Computed values

wurtzite AlN:Hf with 6.25% cation-site substitution and 2.08% of cation sites vacant for charge compensation, (0001) film at +3% biaxial strain, one quasi-random Al44Hf3N48 cell / LDA (remark: the same calculation in r2SCAN+rVV10 missed its lab check) / ion-clamped dielectric constant perpendicular to c 4.76 / ε∞ (E ∥ c) 4.99
wurtzite AlN with Mg on 16.7% of the cation sites and Ta on 8.33% of the cation sites, stress-free, one quasi-random Al36Mg8Ta4N48 cell / r2SCAN+rVV10 (remark: this method missed its lab check) / ion-clamped dielectric constant perpendicular to c 4.57 / ε∞ (E ∥ c) 4.82
wurtzite Ga0.75Sc0.25N with Gd on 16.7% of the cation sites, stress-free, one quasi-random Ga28Sc12Gd8N48 cell / HSE (remark: the same calculation in r2SCAN+rVV10 missed its lab check) / ion-clamped dielectric constant perpendicular to c 5.62 / ε∞ (E ∥ c) 5.74
Mg and Zr co-doped wurtzite GaN (25% and 25% of cation sites, respectively), stress-free, one quasi-random Ga24Mg12Zr12N48 cell / r2SCAN+rVV10 (remark: this method missed its lab check) / ion-clamped dielectric constant perpendicular to c 5.82 / ε∞ (E ∥ c) 6.00